1. Σ3 asymmetric tilt GB in fcc Ag, (22$\bar{1}$) plane of one grain facing (001) of the other, tilt axis [1$\bar{1}$0]: r2SCAN meta-GGA (remark: not checked against measurements) work of separation 1.68 J/m²
2. single Cu atom on freestanding graphene containing a 21.8° tilt grain boundary composed of 5-7 rings, saddle-point geometry for through-sheet diffusion: r²SCAN+rVV10 distance from the sheet's mid-plane 0.17 Å, Bader charge of Cu 0.76 e, Hirshfeld moment of Cu 0.00 μB, net spin moment 0 μB, shortest Cu-C distance 1.68 Å, deformation energy of the sheet 6.01 eV